Q: What does DFT-r2SCAN give for the (100) surface of Ba2OHI (C2/m) (6.1 Å film)?
A: The CBM depth below vacuum is 1.66 eV.